At the r2SCAN molecular dynamics level, the recoil ejection of H from the surface of β-Si3N4(0001) with 6.0 Si-H and 6.0 NH per nm² (kick along the outward normal to the H atom, which has 1 H-N bond to the surface and lies 0.37 Å below the highest atom, 1.50 nm² cell at 0 K, one trajectory after a recoil of 5.23 eV) shows a H kinetic energy perpendicular to the surface at 1.84 fs of 3.11 eV, a H kinetic energy perpendicular to the surface at 4.6 fs of 0.88 eV, a H kinetic energy perpendicular to the surface at 10.62 fs of 0.23 eV, a H kinetic energy perpendicular to the surface at 18.39 fs of 0.22 eV, a H kinetic energy perpendicular to the surface at 26.32 fs of 0.21 eV and a H kinetic energy perpendicular to the surface at 34.43 fs of 0.20 eV.
At the r2SCAN molecular dynamics level, the recoil ejection of H from the surface of clean Si(100)-p(2×2) (buckled dimers) + 6.8 HF/nm² (individual trajectory of hydrogen recoiling perpendicularly outward from 1.88 Å below the slab's highest atom, initial kinetic energy 3.729 eV, 1 H–Si bond to the surface, 0 K, 1.18 nm² cell) shows a H kinetic energy perpendicular to the surface at 2.13 fs of 2.59 eV, a H kinetic energy perpendicular to the surface at 4.97 fs of 1.10 eV, a H kinetic energy perpendicular to the surface at 9.29 fs of 0.48 eV, a H kinetic energy perpendicular to the surface at 15.43 fs of 0.23 eV, a H kinetic energy perpendicular to the surface at 23.41 fs of 0.15 eV and a H kinetic energy perpendicular to the surface at 33.91 fs of 0.13 eV.